Simulation summary

Crystal; Case; Theory; Remark; Result
adsorbed zinc cluster of 3 atoms on single-layer MoTe2; most stable cluster geometry obtained, surface reaction not included; rev-vdW-DF2; the same calculation in r2SCAN+rVV10 missed its lab check; "cluster binding energy per atom vs. separated adatoms on the surface (positive = bound) 0.14 eV; E_(N−1) + E1 − EN (adsorbed clusters and isolated adatom) 0.32 eV; excess energy per atom relative to the bulk metal 0.81 eV; binding energy per atom relative to free atoms (positive = bound) 0.30 eV"
cluster of 5 Sn atoms on Si(111) with each top Si atom bonded to one CH3; most stable cluster geometry obtained, surface reaction not included; r²SCAN+rVV10; this method missed its lab check; "cluster binding energy per atom vs. separated adatoms on the surface (positive = bound) 2.15 eV; E_(N−1) + E1 − EN (adsorbed clusters and isolated adatom) 2.80 eV; binding energy per atom relative to free atoms (positive = bound) 2.57 eV; E_3 + E_2 − EN (adsorbed clusters, N the total number of atoms) 3.99 eV"
Re_6 cluster on α-cristobalite SiO2(101) functionalized with F at 4.9 per nm²; most stable cluster geometry obtained, surface reaction not included; r²SCAN+rVV10; "this method missed its lab check; rests on an intact structure that is metastable against reacting with the surface"; "cluster binding energy per atom vs. separated adatoms on the surface (positive = bound) 4.04 eV; excess energy per atom relative to the bulk metal 3.74 eV; binding energy per atom relative to free atoms (positive = bound) 4.22 eV; E_4 + E_2 − EN (adsorbed clusters, N the total number of atoms) 8.73 eV; E_3 + E_3 − EN (adsorbed clusters, N the total number of atoms) 10.25 eV"